crystal	symmetry	case	theory	remark	result
wurtzite AlN	-	Va_{N}–Be_{Al} pair, charge -1, spin 1/2, about Cs symmetry, nucleus: Be with 3 N at 1.71 to 1.72 Å, part of the defect, 3.39 Å from the atom with the most spin	r2SCAN on HSE06 geometries	-	isotropic part of the beryllium-9 hyperfine coupling tensor 0.35 MHz; axial hyperfine constant (A∥ − a_iso)/2 of the ⁹Be nucleus -0.15 MHz; ⁹Be quadrupole coupling constant 1.86 MHz; Voronoi spin population of the atom 0.002 electrons
Si(100)-(2×1) with 0.5 ML NH2 and 0.5 ML H (one of each on every dimer, NH2 all on one side of the row)	-	band of the C-H stretch of CH2 bonded to C and N (the lower in wavenumber of 2 such; 3 modes per cell) at the reacting site after the step N-H* + Hf(NEtMe)4 → N-Hf(NEtMe)3* + HNEtMe, 1.2 nm² cell	DFT-PBEsol	the product may have lower forms	intensity-weighted average harmonic wavenumber 2826 cm⁻¹
gas-phase reaction between Sn(N(CH3)2)4 and Si2H6 that forms SnH(N(CH3)2)3 and CH3N(CH3)SiH2SiH3	-	-	transition-state theory with Eckart tunneling on PW6B95-D3(BJ)//ωB97X-D3(BJ)	not checked against measurements	log10 of the bimolecular rate constant in cm³/(molecule·s) at 100 °C (high-pressure limit) -19.2; log10 of the bimolecular rate constant in cm³/(molecule·s) at 200 °C (high-pressure limit) -18.3; log10 of the bimolecular rate constant in cm³/(molecule·s) at 300 °C (high-pressure limit) -17.7; log10 of the bimolecular rate constant in cm³/(molecule·s) at 400 °C (high-pressure limit) -17.3
wurtzite-type ZnS with magnesium substituted on 4.17% of the cation sites	-	stress-free, one quasi-random Zn46Mg2S48 cell, lowest unconstrained path found for polarization reversal in 48 formula units	DFT (LDA)	not checked against measurements	transition-state energy for polarization switching, relative to the initial polar state 86.0 meV per formula unit
elementary step Co(CH2CHCH2)(CO)3* + O* → Co(CO)3* + CH2CHCH2O* on Co(0001)	-	-	r2SCAN+rVV10//rev-vdW-DF2	this method puts whole depositions too far uphill; a ligand is bound by another atom than usual; its magnetic state may differ from rev-vdW-DF2's	reaction energy relative to isolated adsorbed species, without coadsorbate interactions -0.04 eV
bare GaAs(110)	-	F atom (bonded to Ga of the surface; F-surface Ga 1.76 Å) of reacted NF3 (split into FN (on As and Ga) and 2 × F (on Ga)), coverage 0.74 per nm²	HSE06 ΔSCF on r2SCAN+rVV10 geometries	its lab check passed, but had no case like this; other products may be lower	F 1s BE (vs. E_vac of the adsorbate-free surface, one-point calibration to experiment) 688.38 eV
α-cristobalite SiO2(101) with single silanols (one OH per surface Si) at 4.9 per nm²	-	reaction O-GeCl3* + Sb(SiMe3)3 → O-GeCl2(Sb(SiMe3)2)* + SiMe3Cl (ligand swap with a co-reactant; following O-H* + GeCl4 → O-GeCl3* + HCl; the grafted Ge is bonded to one O of the surface), 1.63 nm² cell	r2SCAN+rVV10	-	r(Ge-Sb), bond formed, in the product geometry 2.59 Å
monoclinic ZrO2	No. 14	F_{O}–C_{O} pair, charge 0, spin 1/2, on the O site with 4 Zr at a mean 2.21 Å and the O site with 3 Zr at a mean 2.09 Å, about C1 symmetry, nucleus: Zr with 6 O at 2.08 to 2.26 Å and 1 C at 2.27 Å, 2.27 Å from the atom with the most spin	DFT-HSE06	this charge is never the stable one	f-projected spin magnetization within the atom's PAW sphere 0.001 electrons
reaction HI* → H* + I* on Si-terminated Mo3Si(110) precovered with 6.7 I per nm²	-	1.35 nm² cell	RPBE//rev-vdW-DF2	not checked against measurements	reaction energy relative to isolated adsorbed species, without coadsorbate interactions 0.40 eV
bare Cu(100) surface	-	ordered monolayer of the thiol C6HF5S (R-SH → RS* + ½ H2, R = pentafluorophenyl)	BEEF-vdW on rev-vdW-DF2 geometries	not checked against measurements; without the metal adatoms that real thiolates bind; a small difference, which magnifies errors	reaction energy ΔE_r per molecule inserted into the monolayer (from 2.63 to 3.16 molecules/nm², negative if downhill) -1.9 eV; reaction energy ΔE_r per molecule inserted into the monolayer (from 3.16 to 3.94 molecules/nm², negative if downhill) -1.9 eV
non-crystalline In–Ga–Zn oxide with [In]:[Ga]:[Zn] = 3:2:1	-	In atom (bonded to 4 O and 1 H; to 6 O without the defect; 1.87 Å from the defect) at interstitial H (charge -1; as H on metal; nearest metals Zn at 1.8 Å, In at 1.9 Å, Ga at 2.6 Å, Ga at 3.0 Å and In at 3.0 Å)	HSE06 on r2SCAN geometries	such values missed their lab check, which had only other elements; a learned potential made the glass; usually not the lowest form at this charge	¹¹⁵In NMR quadrupolar coupling parameter C_Q 166 MHz
ordered Hf0.5Zr0.5O2	No. 7	Va_{Zr}–W_{Hf} pair, polar orthorhombic phase, Hf and Zr in alternate (001) planes, charge -1, spin 1/2, about C1 symmetry, nucleus: Zr with 7 O at 2.04 to 2.31 Å, 3.22 Å from the atom with the most spin	r2SCAN on HSE06 geometries	this charge is never the stable one; the isotropic part lacks core polarization; in a test radical the isotropic part was over 25% off the all-electron value	⁹¹Zr anisotropic hyperfine coupling constant b (A∥ = a + 2b) -0.16 MHz
hydroxylated α-Al2O3(0001) surface with 15.3 bridging OH groups per nm²	-	band of the twist of CH2 bonded to C and Si (mixed with the rock of CH3 bonded to C; one mode per cell) at the reacting site after the step O-H* + Si(nPr)Cl3 → O-Si(nPr)Cl2* + HCl, 1.4 nm² cell	r2SCAN+rVV10	such values missed their lab check in r2SCAN+rVV10; the product may have lower forms	harmonic vibrational frequency 1026 cm⁻¹; ω_harm (D in place of H) 754 cm⁻¹
three-coordinated Si defect (2 × Si, 1 × O neighbors) near the interface of Si(001) with HfSiO4	-	0.6 Å into the Si from interface 2, the lower (001) face of Si against HfSiO4, total charge 0, reaction: Si• + H2 → Si-H + H	HISS	one path at one site in one model; the same calculation in HSE06 missed its lab check	ΔE of reaction, isolated reactants to isolated products 0.94 eV
CH3 on Al-terminated Al3Ti(110) with 6.4 I atoms per nm² preadsorbed	-	1.4 nm² cell	optB88-vdW//rev-vdW-DF2	the same calculation in rev-vdW-DF2 missed its lab check on clean surfaces; an adsorbed state may be short-lived; the layer has a lower arrangement that the search missed	E_ads (negative if bound) -1.15 eV
non-crystalline In–Ga–Zn oxide with [In]:[Ga]:[Zn] = 10:1:1	-	O atom (bonded to 3 In; 2.89 Å from the defect) at an O vacancy (charge +2; the missing O was bonded to 2 In and 1 Zn; nearest metals Zn at 1.9 Å, In at 2.2 Å, In at 2.3 Å, In at 3.2 Å and In at 3.5 Å)	DFT-r2SCAN	such values missed their lab check; a learned potential made the glass	¹⁷O C_Q 2.69 MHz; quadrupole asymmetry parameter η 0.60
Si0.5Ge0.5(100) (2×1), H-capped on every dimer atom, with 3.3 nm⁻² of the H exchanged for Cl	-	recoil ejection of SiCl from the surface, kick along the outward normal to the group SiCl as a whole, which has 3 Si-Ge bonds to the surface and whose Si lies 1.93 Å below the highest atom, 1.22 nm² cell at 0 K	RPBE on r2SCAN geometries	not checked against measurements	single-point removal energy of neutral SiCl with no geometry optimization 4.93 eV
TiN	No. 225	randomly distributed S_N substitutional defects, 12.0 per 100 lattice sites, or 24% of the N sites	DFT-PBEsol	-	D_calc 5.15 g/cm3; (V − V_perfect)/V_perfect at equal number of lattice sites (uncertainty ≥ 0.5 pp) 14.4 %
bare Ti(0001)	-	ordered monolayer of the carboxylic acid C11H5F17O2 (R-COOH → RCOO* + ½ H2, R = 1H,1H,2H,2H-perfluorodecyl), 2.25 molecules per nm², 1 per cell	r2SCAN+rVV10 on rev-vdW-DF2 geometries	not checked against measurements; r2SCAN+rVV10's magnetism here may be an artefact	substrate workfunction (WF) before SAM deposition 4.63 eV
Ti(CH3CH(CH3)O)4(g) + HCl(g) → Ti(CH3CH(CH3)O)3Cl(g) + CH3CH(CH3)OH(g)	-	-	transition-state theory with Eckart tunneling on ωB97M-V//ωB97X-D3(BJ)	this method missed its lab check on rates; overstated, as the saddle lies below the reactants	log10 of the bimolecular rate constant in cm³/(molecule·s) at 100 °C (high-pressure limit) -10.3; log10 of the bimolecular rate constant in cm³/(molecule·s) at 200 °C (high-pressure limit) -11.0; log10 of the bimolecular rate constant in cm³/(molecule·s) at 300 °C (high-pressure limit) -11.5; log10 of the bimolecular rate constant in cm³/(molecule·s) at 400 °C (high-pressure limit) -11.8
cubic Y2O3	-	H_{i}–Va_{Y} pair, charge -2, C1 symmetry, local vibrational mode: the 3rd highest of 3 found about its light atoms, a bend or wag of H across its bond to O	PBEsol at r2SCAN's lattice	its lab check passed, but had no case like this	harmonic frequency 639 cm⁻¹
the gas-phase ligand exchange RuF5 + BCl3 → RuClF4 + BCl2F	-	-	CCSD(T)//ωB97X-D3(BJ)	not checked against measurements	enthalpy change of the reaction at 298 K -130.8 kJ mol⁻¹
amorphous In-Zn mixed oxide with a molar In-to-Zn ratio of 2:1	-	O atom (bonded to 4 In; 2.64 Å from the defect) at an O vacancy with one H 3.3 Å away (charge -1; as H on metal; the missing O was bonded to 3 In and 1 Zn; the metals nearest to the vacant site are In at 1.8 Å, In at 1.9 Å, In at 2.0 Å, In at 3.4 Å and In at 3.5 Å)	LAK on r2SCAN geometries	such values missed their lab check; a learned potential made the glass; metals trap two of the electrons, and in HSE06 such forms are almost never as stable as charge +1	¹⁷O C_Q -0.97 MHz
HfO2:Gd (Pca2₁, 12.5% cation-site substitution, 3.12% of O sites vacant for charge balance)	-	(111) film at 0% biaxial strain, one quasi-random Hf28Gd4O62 cell, single domain, axis 1 the long one and 3 along the polarization as counted from fluorite	DFT (LDA)	not checked against measurements	second-order elastic constant C44 76 GPa; second-order elastic constant C55 65 GPa; second-order elastic constant C66 104 GPa